Simulation summary

## an O vacancy in amorphous In-Ga-Zn oxide (In:Ga:Zn = 2:3:1), 174-atom sample no. 4
HSE06 (relaxed in HSE06) + transition-state theory with r2SCAN prefactors results
remark: a learned potential made the glass; not checked against measurements; corrected for the glass's own relaxation
log10 defect diffusivity (cm²/s), 100 °C, E_F at conduction band minimum, trapping at q = 0: -17.0
log10 defect diffusivity (cm²/s), 200 °C, E_F at conduction band minimum, trapping at q = 0: -13.6
log10 defect diffusivity (cm²/s), 300 °C, E_F at conduction band minimum, trapping at q = 0: -11.3
log10 defect diffusivity (cm²/s), 400 °C, E_F at conduction band minimum, trapping at q = 0: -9.7